First-principles data

* a-InGaZnO$_4$ obtained at a quenching rate of 3 K ps⁻¹, O atom (bonded to 1 In and 2 Ga; 3.82 Å from the defect) at an O vacancy holding two H (charge +2; as one H on metal and a hydroxyl; the missing O was bonded to 2 In and 1 Zn; nearest metals In at 2.1 Å, Zn at 2.1 Å, In at 2.2 Å, Ga at 2.9 Å and Zn at 3.4 Å): HSE06 on r2SCAN geometries (remark: such values missed their lab check; a learned potential made the glass) ¹⁷O QCC (C_Q) 5.12 MHz